Q: What does ωB97X-D3(BJ) give for the formation of Al(N(CH$_3$)$_2$)2(SiH$_3$) and SiH$_3$N(CH$_3$)$_2$ from Al(N(CH$_3$)$_2$)3 and Si$_2$H$_6$ in the gas phase?
A: The Al-Si distance (new bond in the first product) is 2.43 Å, the Al-Si Mayer bond order (new bond in the first product) is 0.93, the Hirshfeld charge on the Al in the first product is 0.47 e, the Si-N distance (new bond in the second product) is 1.72 Å, the Si-N Mayer bond order (new bond in the second product) is 1.11 and the Hirshfeld charge on the Si in the second product is 0.34 e.